Computed values

At the r²SCAN level, an O atom (bonded to 2 In and 2 Zn; 3.13 Å from the defect) at an O vacancy holding one H (charge +1; as H on metal; the missing O was bonded to 2 In, 1 Ga and 1 Zn; nearest metals Ga at 1.6 Å, Zn at 2.0 Å, In at 2.2 Å, In at 2.6 Å and Zn at 3.3 Å) in amorphous phase of InGaZnO4 (3 K/ps quench) (remark: not checked against measurements; a learned potential made the glass; without the cell's charged background, about 0.2 eV higher per unit of positive charge; with the core hole its sign may differ) shows an initial-state O 1s binding-energy shift (relative to its element's mean in the defect-free film) of 0.41 eV and an initial-state O 1s binding-energy shift (relative to the same atom without the defect) of 0.07 eV. At the r²SCAN level, interstitial O2 in a-InGaZnO with In:Ga:Zn = 4:1:1 (remark: a learned potential made the glass; not checked against measurements, and a related check on crystals missed) shows a standard deviation over sites beside voids of the transition level (0/-2) of 0.19 eV, a standard deviation over sites beside voids of the transition level (0/-1) of 0.13 eV and a standard deviation over sites beside voids of the transition level (-1/-2) of 0.36 eV. According to r²SCAN, H trapped at a vacancy in Rh (Fm-3m) (H next to 3 Rh) has a vibrational energy ħω of H in the fixed host (lowest of three modes) of 97 meV, a vibrational energy ħω of H in the fixed host (middle of three modes) of 97 meV and a vibrational energy ħω of H in the fixed host (highest of three modes) of 141 meV. According to HSE06, an N vacancy near the interface of a Si3N4 layer on the polar faces of GaN (Si3N4/GaN interface #1 (Ga-polar, (0001)), 1.2 Å on the amorphous Si3N4 side, bonded to 1Ga+2Si) (remark: one site in one model; the glass itself may hold the carrier; this method missed its lab check; includes rebonding) has a vertical level above valence band of GaN (charge 0 to -1) of 4.04 eV, a relaxation energy after the vertical transition (charge 0 to -1) of 1.15 eV, a vertical level above valence band of GaN (charge -1 to 0) of 1.37 eV, a relaxation energy after the vertical transition (charge -1 to 0) of 1.53 eV and a mass-weighted displacement ΔQ between the charge states (0/-1) of 8.3 amu^½ Å. According to r2SCAN ΔSCF on HSE06 geometries, a Si atom (bonded to 4 O at 1.60 to 1.63 Å; 6.1 Å into the amorphous SiO2 from the interface) in a stack of amorphous SiO2 on the (-201) surface of β-Ga2O3 (remark: atoms' shifts narrowly missed their lab check; one small model of the interface; the frozen core made Si's shifts 12% too large in test molecules) has a core-level Si 2p binding-energy shift (relative to the mean line inside the amorphous SiO2) of -0.06 eV. According to r2SCAN with semicore states, an O atom (bonded to 3 Ga at 1.88 to 2.05 Å) in a-InGaO (In:Ga = 1:5) (quenched structure 1, no defects) (remark: such values missed their lab check; a learned potential made the glass) has a quadrupole coupling C_Q of ¹⁷O of 3.07 MHz. According to transition-state theory on rev-vdW-DF2//r2SCAN+rVV10, the reaction [C4H9O3P]H* + RuCp2 → [C4H9O3P]Ru(C5H5)* + CpH (RuCp2 = bis(cyclopentadienyl)ruthenium) at a full inhibitor layer of butylphosphonic acid (bound by BuPO3H2 → PC4H10O3* + ½ H2; 5.4 per nm²) on clean (111) facet of Cu (1.48 nm² supercell, gas pressure 10 Pa) (remark: not checked against measurements; from a constrained structure, not a true saddle; with estimated vibrations) has a log10 of the rate constant of the reaction from the adsorbed state in s⁻¹ (250 °C) of -45.8. At the r2SCAN+rVV10//rev-vdW-DF2 level, HCOOH(ads) on PhEt/Mo(110) (PhEt coverage 1.7 nm⁻²) (1.75 nm² cell, PhEt: ethylbenzene) (remark: the same calculation in rev-vdW-DF2 missed its lab check on clean surfaces; the search may have missed a lower arrangement of the layer) shows an adsorption energy (negative if bound) of -1.95 eV. At the PBEsol ΔSCF on r2SCAN+rVV10 geometries level, an Al atom (in CH3Al; bonded to C, and to 3 N of the surface) of the adsorbed product of the step N-H* + N-AlMe2* → (N)2AlMe* + CH4 (earlier: AlMe3 monomer binds at N-H and loses Me as CH4) on AlN(10-10) surface with every topmost Al capped by one NH2 and every topmost N by one H (adsorbed at an areal density of 1.08/nm²) (remark: its lab check passed, but had no case like this; its calibration, in a metal, may not carry over; the product may have lower forms) shows a core-level Al 2p3/2 binding energy (from the vacuum level of the adsorbate-free surface, calibrated to one measured line) of 77.39 eV. At the PBE0-D3(BJ)//ωB97X-D3(BJ) level, the gas-phase electron–AsClBr collision process yielding the AsCl⁺ fragment ion, a neutral Br atom and 2 free electrons (remark: not checked against measurements) shows a thermochemical threshold energy at 0 K of 11.69 eV. According to r²SCAN, a substitutional carbon dopant paired with a substitutional gallium dopant (C(Si)–Ga(Si)) in c-Si (charge -1, C3v symmetry, local vibrational mode: the highest of 2, 2-fold degenerate) has a share of the mode's kinetic energy (on the defect's C) of 0.81, a share of the mode's kinetic energy (on a Si 1.97 Å from the defect's C, the highest in share of 3 such) of 0.06, a share of the mode's kinetic energy (on a Si 1.97 Å from the defect's C, the 2nd highest in share of 3 such) of 0.06 and a share of the mode's kinetic energy (on a Si 1.97 Å from the defect's C, the 3rd highest in share of 3 such) of 0.06. According to ωB97M-V//ωB97X-D3(BJ), gaseous Mo(NtBu)Br2⁻ (anion of: dibromo(tert-butylimido)molybdenum) (remark: a ground state's spin is unsure) has a ground-state spin multiplicity of 4.